Computed values

LDA run on θ-Al2O3 [C2/m] finished: hole mass (harmonic mean over directions) = 4.098 m_e
LDA run on WMo3Se3Te5 [P3m1], +1.12% shear strain between [1-100] and [0001] (remark: doubtful) finished: hole mass (harmonic mean over directions) = 2.370 m_e
LDA run on tetragonal Sn₂ScTaO₆ [P4/mmm, #123] (remark: doubtful) finished: hole mass (harmonic mean over directions) = 0.387 m_e
PBE run on Ba2ZrTiO6 [Amm2], +3% biaxial strain in the (001) plane (remark: doubtful) finished: hole mass (harmonic mean over directions) = 1.323 m_e
PBEsol run on trigonal Cu₄Sc₃GaO₈ [P3̄m1, #164] (remark: doubtful) finished: hole mass (harmonic mean over directions) = 8.297 m_e
rev-vdW-DF2 run on trigonal ordered WSe₀.₅Te₁.₅ [P3̄m1, #164] finished: hole mass (harmonic mean over directions) = 0.672 m_e, energy relative to the P3m1 order with 7% unlike pairs = 1.015 meV/atom
PBEsol run on orthorhombic CsLuSn₂O₆ [Amm2, #38], under 1.5 GPa pressure finished: hole mass (harmonic mean over directions) = 1.839 m_e
PBE+D3(BJ) run on ilmenite-type calcium stannate (remark: doubtful) finished: hole mass (harmonic mean over directions) = 2.371 m_e
GFN1-xTB (tight binding) run on willemite-II silicon nitride, +1% biaxial strain parallel to (111) (remark: doubtful) finished: hole mass (harmonic mean over directions) = 2.245 m_e
PBE run on trigonal LaScO₃ (lanthanum scandate) [P3m1, #156] finished: hole mass (harmonic mean over directions) = 1.811 m_e
PBEsol run on CrSi2 [P6422], -1.2% uniaxial strain along [0001] finished: hole mass (harmonic mean over directions) = 1.050 m_e, energy relative to the unstrained cell = 2.147 meV/atom, uniaxial stress, positive in tension = -4.926 GPa [lab value: unstrained CrSi2 (C40, P6222): hole mass 3.2 m_e (density-of-states)]
r2SCAN+rVV10 run on orthorhombic ordered GeSe₀.₅Te₀.₅ [Pmn2₁, #31] finished: hole mass (harmonic mean over directions) = 0.203 m_e